DFT results

1. CH₂CCH₂* + O* → CH₂CCH* + OH* step on the (10-11) surface of Ru: rev-vdW-DF2 stretched C-H bond length in the TS geometry (bond breaking) 1.39 Å, d(H–O) at the transition state for the incipient bond 1.31 Å, TS imaginary mode frequency with a frozen slab (absolute value) 1550 cm⁻¹, net atomic Bader charges summed over the adsorbate in the transition state -1.24 e, ZPE correction to the forward barrier -0.10 eV